First-principles data

Zr$_4$ZnC$_2$Bi (P$\bar{6}$m2, no. 187), Zr$_{\mathrm{Bi}}^{0}$ defect, supercell of 32 atoms by PBEsol => density of states within about 0.4 eV of the Fermi energy 0.676 states/eV per atom
Ru$_4$Co$_3$NiAl$_8$ (I4/mmm, no. 139) by r2SCAN-L => density of states within about 0.4 eV of the Fermi energy 0.487 states/eV per atom
Mg$_3$La$_4$Ge (P4/mmm, no. 123), Cd$_{\mathrm{Mg}}$ defect (14-fold site), 1 in every 12 substituted by r2SCAN => ΔE$_{sub}$ -0.53 eV
ScMnNi$_4$ (F$\bar{4}$3m, no. 216), Cu$_{\mathrm{Ni}}$ defect, 1 in every 16 substituted by vdW-DF2 (remark: doubtful: it includes the strain energy of another functional's geometry) => ΔE$_{sub}$ 0.33 eV